product complex of the gas-phase reaction Hf(CH3O)(MeCp)2(CH3) + SiH(NH2)3 → HfH(CH3O)(MeCp)(CH3) + Si(NH2)3(cyclo[C(CH3)CHCHCHCH]), singlet; second reactant: a molecular model of a hydride on nitride; surface modeled: silicon nitride
functional: ωB97X-D3(BJ)
Hf-Si Mayer bond order (additional bond between the two reactants): 0.14
total Hirshfeld charge on the first reactant's atoms: -0.18 e